DD-r2SCAN predicts that a vanadium dopant on a Si site in alpha-quartz silica [P3221] (in its lowest form at each charge) (remark: the supercell may bias an open shell's anisotropy; not checked against measurements) has a slope of the formation energy with tensile biaxial strain in the (001) plane (charge -1, Fermi level at the valence band top) of -75 meV/%, a slope of the formation energy with tensile strain under uniaxial stress along [100] (charge -1, Fermi level at the valence band top, minimum over orientations) of -49 meV/% and a slope of the formation energy with tensile strain under uniaxial stress along [100] (charge -1, Fermi level at the valence band top, maximum over orientations) of 2 meV/%. r2SCAN with semicore states gives a Zn atom (bonded to 4 O at 1.97 to 2.00 Å) in amorphous mixed oxide of indium, gallium and zinc in the atomic proportions 2:1:2 (defect-free, quenched sample 1) (remark: such values missed their lab check; a learned potential made the glass) a quadrupole coupling C_Q of ⁶⁷Zn of 17.1 MHz. HSE06 on r2SCAN+rVV10 geometries gives AFE Pbca HfO2 containing substitutional N (3.12% of anion sites) and compensating O vacancies (1.56% of O sites) (stress-free, Hf32O61N2 cell) (remark: not checked against measurements) a computed band gap (counting any defect levels) of 4.71 eV. r2SCAN+rVV10//PBE0-D3(BJ) predicts that the gas-phase reaction BH2OCH(CH2N(CH3)2)(CH3) → CH3N(CH3)CH2CHCH2 + BH2OH (remark: not checked against measurements) has a reaction enthalpy at 298 K of 123.4 kJ/mol. r2SCAN+rVV10 predicts that an isolated slab with 2 metal-atom layers built from bulk ferroelectric Pca21 Hf0.5Zr0.5O2 in the (010) orientation (polar axis c, Hf and Zr in alternate planes, with 2 × (O replaced by 2 F) on each face per 27 Å² cell) (remark: not checked against measurements; it may have no barrier to the lower form; only metastable; the k-mesh can miss a band edge) has an electron affinity (from the bulk band edge, mean of both faces) of 5.38 eV. BEEF-vdW on rescaled rev-vdW-DF2 geometries gives carbon ingress at the Co/Si-terminated (110) face of CoSi2 (1.2 C atoms/nm², from its most stable site up to 2.15 Å deep to that 2.15 to 4.3 Å deep) (remark: not checked against measurements; a lower route may have been missed) an overall barrier (without zero-point energy) of 1.40 eV. harmonic transition-state theory on r2SCAN+rVV10//rev-vdW-DF2 gives the reaction acac* + O* → CH3C(O)CHC(CH2)O* + OH* on Ni(111) (acac: acetylacetonate) (remark: the same calculation in rev-vdW-DF2 missed its lab check on barriers; no saddle was found on the path) a log10 of the forward rate constant in s⁻¹ (200 °C, per site at unit coverages) of 3.4, a log10 of the forward rate constant in s⁻¹ (300 °C, per site at unit coverages) of 5.2, a log10 of the forward rate constant in s⁻¹ (400 °C, per site at unit coverages) of 6.5 and a log10 of the backward rate constant in s⁻¹ (300 °C, per site at unit coverages) of 3.9. r2SCAN+rVV10 gives H2 adsorbed on a full inhibitor layer of aniline (bound by aniline + OH* → C6H6N* + H2O; 2.3 per nm²) on hydroxylated monoclinic ZrO2(-111) with 4.5 bridging OH nm⁻² (1.33 nm² cell) a change in the cell's dipole moment on adsorption (positive if its positive end points outward) of 0.01 e Å, a zero-point correction to the adsorption energy of 0.06 eV and a harmonic entropy of adsorption (250 °C, 1 bar) of -77 J/(mol K).